We ran r²SCAN on Sc on the Zn site (site 2 of 2) in Ta2Zn3O8 [C2/c] (1 of 6 replaced) and found that its cell spin magnetic moment is 1 μ_B.
When a neutral S vacancy in NaZnSO4F [C2/c] (32-atom cell) is calculated with LDA, the cell spin magnetic moment is 6 μ_B and the largest local magnetic moment (spin contribution) is 1.528 μ_B.
When a neutral B vacancy (site 1 of 3) in Al2B5N7 [Cm] (42-atom cell) is calculated with optB88-vdW, the cell spin magnetic moment is 1 μ_B and the largest local magnetic moment (spin contribution) is 0.430 μ_B.
When a neutral P monovacancy (next to 4 In) in AlIn7P4As4 [Cmm2] (32-atom host supercell) is calculated with PBEsol (remark: doubtful), the cell spin magnetic moment is 0.329 μ_B and the largest local magnetic moment (spin contribution) is 0.029 μ_B.
When Ir on the Ta site in cubic double perovskite strontium aluminum tantalate (1 of 4 replaced) is calculated with mTASK, the cell spin magnetic moment is 2 μ_B and the largest local magnetic moment (spin contribution) is 1.156 μ_B.
We ran PBEsol on Ge on the Nb site in trigonal lithium niobate (1 of 8 replaced) and found that its cell spin magnetic moment is 1 μ_B and its largest local magnetic moment (spin contribution) is 0.185 μ_B.
We ran r²SCAN on Si substituting for Al in YAlGeO5 [Pbam] (1 in 4) and found that its cell spin magnetic moment is 0.944 μ_B and its largest local magnetic moment (spin contribution) is 0.078 μ_B.
We ran r2SCAN+rVV10 on As on the Se site (site 3 of 3) in La2Cs2SSe3 [P3m1] (1 of 12 replaced) and found that its cell spin magnetic moment is 1 μ_B and its largest local magnetic moment (spin contribution) is 0.557 μ_B.
When S on the Cl site in CaCs2Cl2I2 [I4/mmm] (1 of 10 replaced) is calculated with r2SCAN+D3(BJ)-ATM, the cell spin magnetic moment is 1 μ_B and the largest local magnetic moment (spin contribution) is 0.676 μ_B.
We ran r²SCAN on As on the Se site (site 3 of 3) in Zn4Mg4S5Se3 [P3m1] (1 of 9 replaced) and found that its cell spin magnetic moment is 1 μ_B and its largest local magnetic moment (spin contribution) is 0.400 μ_B.
When P on the S site in MgS (magnesium sulfide) [P42/mnm] (1 of 16 replaced) is calculated with LMBJ, the cell spin magnetic moment is 1 μ_B and the largest local magnetic moment (spin contribution) is 0.349 μ_B.
We ran r²SCAN on Sr on the K site in K3B6O10Br [R3m] (1 of 6 replaced) and found that its cell spin magnetic moment is 1 μ_B and its largest local magnetic moment (spin contribution) is 0.121 μ_B.